Simulation summary

harmonic transition-state theory on optB88-vdW//rev-vdW-DF2 run on Cl elimination from cyclo[CH(SiCl2)CHCHCHCH]* to give cyclo[CH(SiCl)CHCHCHCH]* + Cl* on the Si-terminated (011) face of PtSi (b < a < c) (remark: the same calculation in rev-vdW-DF2 missed its lab check on barriers) finished: 200 °C forward rate constant, log10(k/s⁻¹) = 7.8, 300 °C forward rate constant, log10(k/s⁻¹) = 8.7, 400 °C forward rate constant, log10(k/s⁻¹) = 9.4, log10 kb (s⁻¹ per site, unit coverages) at 300 °C = 6.7
LDA run on wurtzite Al0.83Sc0.17N alloyed with Ga at 50% of the cation sites, fully relaxed, one Ga24Al16Sc8N48 SQS, lowest unconstrained polarization switching pathway found for 48 f.u. (remark: not checked against measurements) finished: polarization switching barrier = 93.6 meV per formula unit